Q: What does r2SCAN+rVV10 give for the reaction Si-H + NH3 → Si-NH2 + H2 of one molecule with one Si-H bond in hydrogenated a-SiC containing 42 atom % H (Si₄₀C₄₄H₆₀ supercell) (at one 1.49 Å bond picked as typical, with the attacked Si bonded to 2 H and 2 C, and the leaving H to 1 Si, in the product) (remark: the glass is a bond-switching model)?
A: The distance from the attacked Si to the molecule's N is 1.72 Å.